Simulation summary

rev-vdW-DF2 gives NH$_{2}$ on Ta-ended bare θ-TaN(0001) (coverage 1.12 per nm², intact) (remark: the surface is metastable, as it has a lower form; at best metastable, as a reacted form is lower in r2SCAN+rVV10) a shortest N(adsorbate)-Ta(surface) bond length of 2.17 Å.